First-principles data

Formula & Space group & Method & Result \\
\hline
SiNF & No. 156 & r2SCAN+rVV10 & ΔE$_f$ -2.1 eV per atom \\
calcite-type titanium(III) borate & No. 167 & PBE & shear modulus G 69.1 GPa; Young modulus 183 GPa \\
NiCa$_4$O$_5$ & No. 166 & r2SCAN+U & computed band gap E$_g$ 3.8 eV \\
GaCuSc & No. 62 & PBE & shear modulus G 54.3 GPa; Young modulus 137 GPa \\